Simulation summary

ScFeGe (space group I4/mmm, no. 139) was studied in SevenNet-0 (machine-learned potential) (remark: doubtful: it relaxed to a cell whose proportions differ from the given one's by over 8%; without LO-TO splitting), where its highest zone-center phonon frequency equals 236 cm⁻¹.